Calculated properties

crystal  system  functional  remark  Ni 2p3/2 CLS relative to the substrate component [eV]
clean (010) face of orthorhombic NiSi (Pnma, shortest axis b)  surface Ni atom (bonded to 4 Si, and to Cl of the adsorbate; 0.2 Å above the adsorbate-free surface's top heavy atom) beside reacted SiHCl3 (split into Cl2HSi (on Ni and Si) and Cl (on Si)), surface concentration Γ = 0.89 nm⁻²  RPBE ΔSCF on r2SCAN+rVV10 geometries  its lab check passed, but had no case like this; the thin slab distorts; the surface is metastable, as it has a lower form; other products may be lower  -0.89